First-principles data

Task: estimate the r²SCAN+D3(BJ) result for CBr₄N₂S₃ (space group Pna2₁) (external pressure of 3 GPa).
Answer: length of lattice vector a 7.245 Å, b lattice parameter 12.10 Å, lattice parameter c 9.347 Å, ρ 3.694 g cm⁻³, mean nearest-neighbor separation 1.883 Å and d_min(Br–first shell) 2.215 Å